DFT results

At the r2SCAN level, Sr2Ir5B4 (Fmmm) shows an absorption of a small sphere in water (400 to 700 nm) of 15 μm²/μm³ and an absorption of a small sphere in water (700 to 1350 nm) of 4.8 μm²/μm³.
According to r2SCAN, monoclinic Ca₃Mg₇Sn₄ (C2/m) has an absorption of a small sphere in water (400 to 700 nm) of 12 μm²/μm³ and an absorption of a small sphere in water (700 to 1350 nm) of 4.1 μm²/μm³.